First-principles data

MnFe2Pt2Ni (#123), silver atom occupying an iron lattice site (AgFe) (site 3 of 3), substitution level 1/16 | r²SCAN+rVV10 (remark: not the ground state) | density of states within about 0.4 eV of the Fermi level 0.616 states/eV per atom | spin polarisation near the Fermi level -54.44 % | net spin moment of the cell 91.73 μB | largest spin moment on one atom 3.885 μB
Sr2Pd3Au3Ga2 (C2/m) | DFT (PBEsol) | volume 20.0 Å³/atom